Simulation summary

## trigonal Sb$_{4}$SeS (P-3m1, No. 164)
vdW-DF results
remark: doubtful
mean density of states in a window of roughly ±0.4 eV centred on E$_{F}$: 0.482 states/eV per atom

## quartz (silica) (P3$_{2}$21, No. 154)
non-SCC DFTB (tight binding) results
total energy with respect to the Fddd structure: -14.41 meV per atom

## monoclinic ScAlGaN$_{3}$ (C2/c, No. 15)
PET-MAD-S 1.6 (machine-learned potential) results
remark: without LO-TO splitting
maximum zone-center phonon frequency (no LO-TO splitting): 721 cm^-1

## orthorhombic Al4 Ga1 In1 P6 (C222), under uniaxial strain of -1.5% in the [010] direction
WC results
electron effective mass: 0.34 m_e

## hexagonal CsLiS (P6$_{3}$/mmc, No. 194)
DFT-PBE results
electron effective mass: 0.34 m_e

## InGaN2 (P3m1)
GFN1-xTB (tight binding) results
frequency of the lowest Γ-point optical mode (negative values denote imaginary frequencies): 78.79 cm^-1

## orthorhombic IrCu$_{3}$Al$_{8}$ (C222, No. 21), (010) in-plane biaxial strain of +3%
MS2 results
calculated band gap E$_{g}$: 0.00 eV

## monoclinic KCrV$_{2}$O$_{7}$ (P2/c, No. 13)
PBE+U results
largest atomic spin magnetic moment: 2.920 μ_B